Task: estimate the PBE result for SnPbSi6C4Ge4 [Pm].
Answer: calculated band gap 0.00 eV

Q: What does r²SCAN give for the (010) surface of ScTaO4 [C2/c] (5.4 Å film)?
A: The ionisation energy is 6.66 eV.

Q: What does RPBE give for a neutral Sc vacancy (site 4 of 4) in YSc4Al2N7 [Cm] (42-atom cell, from the pure elements) (remark: doubtful: it includes the strain energy of another functional's geometry)?
A: The defect formation enthalpy ΔHf is 8.31 eV.

Task: estimate the LDA result for a 2D form of theophrastite (H2NiO2) (2 ML).
Answer: effective mass of electrons 1.68 m_e